Within r2SCAN, O3 Rb1 Ti1 Tl1 in Cmcm is found to have an average volume per atom of 19 Å3/atom.
Within r²SCAN+rVV10, Ba3 Bi4 Ca2 in C2/m is found to have an average volume per atom of 40 Å3/atom.
Cs1 Se4 Sm1 in P4/nbm was studied in r²SCAN+rVV10, where its average volume per atom equals 30 Å3/atom.
Ni1 Y1 Zn4 in P-6m2 was studied in r2SCAN, where its average volume per atom equals 16 Å3/atom.
RbNpAu2Sb2 in P-3m1 was studied in r²SCAN+rVV10, where its average volume per atom equals 29 Å3/atom.
Within r²SCAN+U, F6 Fe1 Li1 Sr1 in P21/c is found to have an average volume per atom of 13 Å3/atom.
Within r2SCAN, Co2 In1 Mg2 in P4/mbm is found to have an average volume per atom of 17 Å3/atom.
Within r2SCAN, Cu2 Ni5 Sb1 in I4/mmm is found to have an average volume per atom of 12 Å3/atom.
In5 Sn1 in C2/m was studied in r2SCAN, where its average volume per atom equals 27 Å3/atom.
Within r2SCAN, BaHfS3 in R-3c is found to have an average volume per atom of 25 Å3/atom.
Within r2SCAN, As2 Gd2 O2 V1 Zn1 in P-4m2 is found to have an average volume per atom of 18 Å3/atom.
Within r2SCAN, Ac3 Ga5 In1 O14 in P321 is found to have an average volume per atom of 14 Å3/atom.